DFT results

| compound | space group | system | method | result |
|---|---|---|---|---|
| CaPd$_{2}$Al$_{3}$ | #191 | wavelength: 633, thickness: 10 | PBE, from the optical spectrum | plasma energy of the free electrons 5.51 eV |
| KGaS$_{2}$ (potassium thiogallate) | #15 | - | a learned potential, harmonic, on a structure that the potential relaxed and DFT didn't | lowest optical phonon at Γ (negative if imaginary) by a learned potential 32 cm⁻¹; highest phonon at Γ without the LO shift by a learned potential 408 cm⁻¹; lowest phonon among the waves that double the cell (negative if imaginary) by a learned potential 19 cm⁻¹; most imaginary phonon (negative, or 0 if there is none) by a learned potential 0 cm⁻¹; top of the phonon spectrum by a learned potential 412 cm⁻¹; mean phonon frequency by a learned potential 196 cm⁻¹ |
| TlSCN (thallium(I) thiocyanate) | #57 | - | r2SCAN, of the electrons alone, at long wavelengths | birefringence 0.245; refractive index 2.161 |
| Mg$_{3}$NiPd$_{2}$Sn$_{3}$ | #119 | - | DFT-r2SCAN | formation energy -0.45 eV per atom |